crystal & space group & theory & remark & result \\
\hline
ZrPd3 & Pm-3m & DFT (PBEsol) & - & shear modulus 89 GPa; Young's modulus 233 GPa \\
K3Gd(BO3)2 & Pnma & r2SCAN meta-GGA & the magnetic order is undecided & net magnetic moment 0.00 μB/atom \\
1T-MoS2(10-12) surface & - & r2SCAN+D4 & perhaps lowered by a distortion & surface energy 0.25 J/m2 \\
YIr2O6 & P-31m & HSE06 hybrid DFT & - & calculated least direct gap 0.89 eV \\
Pd5Cu2Ge & Pbam & r2SCAN meta-GGA & - & net magnetic moment 0.00 μB/atom \\
Ni4Pt & I4/m & r2SCAN meta-GGA & - & largest atomic moment 0.86 μB; magnetisation 0.70 T; size of the spin polarisation at Fermi level 74 %; lead of parallel spins over the best other order 86 meV per magnetic atom \\
LaBiOS2 & P21/m & r2SCAN+rVV10 & - & density 6.22 g/cm³; energy above competing phases -6 meV/atom; cohesive energy 5.14 eV/atom \\
Ir2BiSb5 & C2/m & r2SCAN+rVV10 & - & net magnetic moment 0.00 μB/atom \\